First-principles data

| Crystal | Symmetry | System | Method | Electron affinity χ [eV] |
|---|---|---|---|---|
| monoclinic MoWS₂Se₂ | P2/m, #10 | 2D form, 2 monolayers | rVV10 | 3.82 |
| tetragonal NbNaK₂O₄ | I-4, #82 | (1 0 0) slab, film thickness 14.3 Å | HSE06 | 1.87 |
| rhombohedral Tl₂SrO₂ | R-3m, #166 | 2D form, 2 monolayers | r2SCAN+D4 | 2.86 |
| MgGaNO | Pca21 | (100) surface, 5.6 Å film | r²SCAN | 3.03 |
| InGaS2 | P21/m | (100) surface, 12.7 Å film | LDA | 4.20 |
| SrSeO4 | I41/a | (001) surface, 9.1 Å film | r²SCAN | 3.08 |
| CdO | - | slab model of the (101) surface, ≈10 Å thick, Cd → Zn substitution at the outermost Cd sites | HSE06 | 4.45 |
| cubic SnAuLa | F-43m, #216 | (1 1 0) slab, film thickness 9.7 Å | r2SCAN+D3(BJ) | 3.26 |